DFT results

## Lu2NO [R-3m, rhombohedral]
PBEsol results
θ_D from elastic constants: 455.3 K

## InB3N4 [P-4m2, tetragonal]
HSE06 results
θ_D from elastic constants: 1010 K

## ordered InAs0.4Sb0.6 [Imm2, orthorhombic]
PET-OMAD-S (machine-learned potential) results
θ_D from elastic constants: 206.2 K

## Ru5PtAl6 [C2/m, monoclinic]
MACE-MPA-0 (machine-learned potential) results
θ_D from elastic constants: 526.8 K

## NaAgIn2S4 [I-4]
PBEsol results
θ_D from elastic constants: 199.2 K

## AgPdCuSn [I-4m2, tetragonal]
PBEsol results
θ_D from elastic constants: 236.3 K

## FeB-type zirconium monosilicide
PET-OMAD-S (machine-learned potential) results
θ_D from elastic constants: 505.5 K

## ordered In0.8Al0.2Sb0.8As0.2 [Imm2, orthorhombic]
SevenNet-l3i5 (machine-learned potential) results
θ_D from elastic constants: 173.4 K

## ordered Cd0.5Zn0.5SiP2 [I-4, tetragonal]
PBEsol results
θ_D from elastic constants: 433.3 K

## ordered Cs0.5K0.5H [R3m, rhombohedral]
HSE06 results
θ_D from elastic constants: 184.5 K

## ZrAgGa [P-6m2]
PBEsol results
θ_D from elastic constants: 347.4 K

## Sc2SbSe [R3m, rhombohedral]
PBEsol results
θ_D from elastic constants: 323.3 K

## In2AlPTe3 [Cm]
PET-OMat-S (machine-learned potential) results
θ_D from elastic constants: 191.6 K

## Sr2Pd [I4/mmm]
PBEsol results
θ_D from elastic constants: 169.9 K

## Sn3Si4 [R-3m, rhombohedral]
PBEsol results
θ_D from elastic constants: 337.1 K

## PtNiB2 [Pmn21, orthorhombic]
PBEsol results
θ_D from elastic constants: 360.4 K

## rammelsbergite (nickel diarsenide) [Pnnm, orthorhombic]
r2SCAN results
θ_D from elastic constants: 397.7 K

## WFeCoSi [F-43m, cubic]
PBEsol results
θ_D from elastic constants: 345.8 K

## PbZn3TeSSe2 [Cm, monoclinic]
PET-OMat-S (machine-learned potential) results
θ_D from elastic constants: 184.7 K

## CuAl2Se3Cl [Cm, monoclinic]
PBEsol results
θ_D from elastic constants: 249.4 K

## MoIr2Al [P4/mmm]
r2SCAN results
θ_D from elastic constants: 465.6 K

## Sr2Cu2In [Immm, orthorhombic]
r2SCAN results
θ_D from elastic constants: 219.6 K

## CoPdSn2 [P-3m1, trigonal]
PBEsol results
θ_D from elastic constants: 287.3 K

## GaAl2As3 [Pmn21, orthorhombic]
PET-OMat-S (machine-learned potential) results
θ_D from elastic constants: 359.1 K